First-principles data

ordered GaSb0.5P0.5 (I-42d), H interstitial defect (H_i) by the study of a defect (r²SCAN+rVV10, against HSE06's band edges) => formation energy of the defect with the Fermi level at mid-gap, under growth conditions that favour it 1.93 eV
AcTaO4 (P2/c) by r²SCAN+rVV10 => calculated band gap Eg 4.48 eV
Rb2Sc2HfO6 (rubidium scandium hafnium oxide) (P63/mcm) by r²SCAN => bulk elastic modulus 87 GPa
Rb2La4O4Te3 (I4/mmm) by r²SCAN => total magnetic moment per atom 0.00 μ_B/atom
ZnBe8(SeO5)(SeO4)8 (P1) by HSE => ΔHf -1.25 eV per atom
TiMoB3 (Cmcm) by r²SCAN => D_calc 6.35 g/cm³, decomposition energy (negative if stable) 15 meV per atom, cohesive energy 6.62 eV per atom, D(EF) 0.30 per eV per atom
TaNb4Bi (Pmmn) by r²SCAN => D_calc 9.86 g/cm³, decomposition energy (negative if stable) 143 meV per atom, cohesive energy 5.90 eV per atom, D(EF) 1.20 per eV per atom
V3Mn4Co (Im-3m) by r²SCAN => total magnetic moment per atom 0.61 μ_B/atom